Task: estimate the r2SCAN+U result for BaNiF5 (space group P212121).
Answer: site moments (Ni) 0.94 μB

Q: What does r2SCAN+U give for Ga-1212 Sr2EuCu2GaO7?
A: The site moments (Eu) is 6.03 μB.

Task: estimate the DFT-r2SCAN result for tetragonal Sc4CoAg3 (space group P4/mmm).
Answer: site moments (Co) 1.48 μB

Q: What does DFT-r2SCAN give for rhombohedral V2Co3Ga2 (space group R-3m)?
A: The site moments (V) is 0.37 μB.

Q: What does r2SCAN+rVV10 give for C8H12CuN2O8S2 (space group P21/c)?
A: The site moments (N) is 0.04 μB and the site moments (Cu) is 0.67 μB.

Q: What does DFT-r2SCAN give for Sc3Zr (space group P63/mmc)?
A: The site moments (Sc) is 0.20 μB and the site moments (Zr) is 0.49 μB.

Q: What does r2SCAN+U+rVV10 give for monoclinic Ni(BF4)2 (space group C2/c)?
A: The site moments (Ni) is 1.76 μB.

Q: What does DFT-r2SCAN give for monoclinic Ce5NpN6 (space group C2/m)?
A: The site moments (Np) is 2.83 μB.